Task: estimate the r2SCAN meta-GGA result for $\mathrm{Ag_{Mo}}$ in cubic CrMoNbTa (space group No. 216) (sublattice concentration 1/8).
Answer: electronic density of states near the Fermi level (within about 0.4 eV) 0.856 states/eV per atom

Q: What does DFT-LDA give for tetragonal InRh$_2$U$_2$ (space group No. 127)?
A: The electronic density of states near the Fermi level (within about 0.4 eV) is 2.446 states/eV per atom, the spin polarization near the Fermi level is 27.93 % and the highest spin moment of any atom is 0.709 μ_B.

Q: What does DFT (PBEsol) give for Co substituting for Fe (site 1 of 3) in Fe3PtPdNi11 (space group Pmm2) (1 in 6)?
A: The electronic density of states near the Fermi level (within about 0.4 eV) is 1.103 states/eV per atom, the spin polarization near the Fermi level is -56.47 %, the total spin magnetic moment of the cell is 31.33 μ_B and the highest spin moment of any atom is 2.940 μ_B.

Q: What does BLYP give for a neutral Zr vacancy in ZrTi2Al5 (space group C2/m) (32-atom cell)?
A: The electronic density of states near the Fermi level (within about 0.4 eV) is 0.557 states/eV per atom.

Q: What does DFT (PBEsol) give for a neutral Ti vacancy (6-fold site) in Ti3C2As (space group P63/mmc) (48-atom cell)?
A: The electronic density of states near the Fermi level (within about 0.4 eV) is 0.413 states/eV per atom.

Q: What does vdW-DF2 give for $\mathrm{Ti_{V}}$ in trigonal CrMo$_2$VN$_4$ (space group No. 156) (sublattice concentration 1/4)?
A: The electronic density of states near the Fermi level (within about 0.4 eV) is 0.429 states/eV per atom, the total spin magnetic moment of the cell is 0.001 μ_B and the highest spin moment of any atom is 0.000 μ_B.

Task: estimate the HISS result for $\mathrm{Mo_{Ti}}$ (next to 3 Ni and 11 Ti) in triclinic Ni$_2$Ti$_{13}$ (space group No. 2) (3.85% Mo-doped) (remark: doubtful: the cell isn't fully relaxed).
Answer: electronic density of states near the Fermi level (within about 0.4 eV) 0.581 states/eV per atom

Q: What does HSE06 hybrid DFT give for a neutral Ta vacancy (site 4 of 4) in Ta7VC8 (space group P-1) (32-atom cell)?
A: The electronic density of states near the Fermi level (within about 0.4 eV) is 0.258 states/eV per atom.

Q: What does r²SCAN+SOC give for Zr6Al2P (space group P31m)?
A: The electronic density of states near the Fermi level (within about 0.4 eV) is 0.917 states/eV per atom.

Q: What does r2SCAN meta-GGA give for neutral $\mathrm{V_{S}}$ (next to 2 Co and 2 Cu) in rhombohedral Cu$_3$Co$_3$S$_8$ (space group No. 166) (28 atoms/cell)?
A: The electronic density of states near the Fermi level (within about 0.4 eV) is 0.452 states/eV per atom.

Task: estimate the DFT (PBEsol) result for Bi6SbAs3Se4 (space group P1).
Answer: electronic density of states near the Fermi level (within about 0.4 eV) 0.322 states/eV per atom and E$_{mix}$ (ref. Bi$_3$Sb$_2$Se$_2$ and Bi$_3$As$_2$Se$_2$, both C2/m) 4.035 meV atom⁻¹

Task: estimate the HSE06 hybrid DFT result for $\mathrm{Sb_{Ag}}$ in rhombohedral AgRhF$_6$ (space group No. 148) (sublattice concentration 1/4).
Answer: electronic density of states near the Fermi level (within about 0.4 eV) 0.062 states/eV per atom, spin polarization near the Fermi level -99.85 %, total spin magnetic moment of the cell 6 μ_B and highest spin moment of any atom 0.663 μ_B

Q: What does HISS give for neutral $\mathrm{Co_{i}}$ in tetragonal Co$_9$B$_2$Ge$_4$ (space group No. 121) (30 atoms/cell)?
A: The electronic density of states near the Fermi level (within about 0.4 eV) is 0.146 states/eV per atom, the spin polarization near the Fermi level is 19.09 %, the total spin magnetic moment of the cell is 21 μ_B and the highest spin moment of any atom is 1.672 μ_B.

Q: What does HSE12s give for a substitutional Cu impurity at the Rh site (Cu_Rh) in Sc4Rh2CoZn (space group R-3m, No. 166) (1 in 8)?
A: The electronic density of states near the Fermi level (within about 0.4 eV) is 0.419 states/eV per atom.

Task: estimate the HISS result for $\mathrm{Sr_{Ca}}$ (4-fold site) in orthorhombic Sn$_3$Ca$_5$H (space group No. 69) (sublattice concentration 1/20).
Answer: electronic density of states near the Fermi level (within about 0.4 eV) 0.387 states/eV per atom

Q: What does r2SCAN meta-GGA give for neutral $\mathrm{Ba_{In}}$ (next to 2 Ag and 3 In) in tetragonal In$_6$AgBa (space group No. 123) (32 atoms/cell)?
A: The electronic density of states near the Fermi level (within about 0.4 eV) is 0.335 states/eV per atom.

Q: What does HSE06 hybrid DFT give for Fe substituting for V (site 1 of 3) in HfV3O8 (space group Pmmm) (1 in 9)?
A: The electronic density of states near the Fermi level (within about 0.4 eV) is 0.043 states/eV per atom, the spin polarization near the Fermi level is 100 %, the total spin magnetic moment of the cell is 12 μ_B and the highest spin moment of any atom is 4.178 μ_B.

Q: What does rVV10 give for Cl substituting for S (site 3 of 5) in Hf4NbS10 (space group C2/m) (1 in 30) (remark: doubtful: the cell isn't fully relaxed)?
A: The electronic density of states near the Fermi level (within about 0.4 eV) is 0.275 states/eV per atom.

Task: estimate the SG4 result for rhombohedral BiSr$_3$O$_6$ (space group No. 148).
Answer: electronic density of states near the Fermi level (within about 0.4 eV) 0.933 states/eV per atom

Q: What does DFT-LDA give for a neutral vanadium antisite on the titanium site (site 1 of 2) in orthorhombic VTi$_3$N$_4$ (space group No. 65) (32 atoms/cell)?
A: The electronic density of states near the Fermi level (within about 0.4 eV) is 0.536 states/eV per atom.

Task: estimate the DFT (PBEsol) result for monoclinic Ga$_8$Ge (space group No. 12).
Answer: electronic density of states near the Fermi level (within about 0.4 eV) 0.400 states/eV per atom

Q: What does r²SCAN+SOC give for neutral $\mathrm{V_{In}}$ in trigonal Sn$_2$InAg$_7$Au$_2$ (space group No. 156) (48 atoms/cell)?
A: The electronic density of states near the Fermi level (within about 0.4 eV) is 0.298 states/eV per atom.

Task: estimate the DFT-LDA result for neutral $\mathrm{Ru_{Pt}}$ (5-fold site) in tetragonal Ga$_4$Pt$_3$RuY$_2$ (space group No. 115) (40 atoms/cell).
Answer: electronic density of states near the Fermi level (within about 0.4 eV) 0.519 states/eV per atom

Task: estimate the r2SCAN meta-GGA result for $\mathrm{Co_{Rh}}$ in hexagonal Sn$_2$RhIrMg$_4$ (space group No. 187) (sublattice concentration 1/4).
Answer: electronic density of states near the Fermi level (within about 0.4 eV) 0.403 states/eV per atom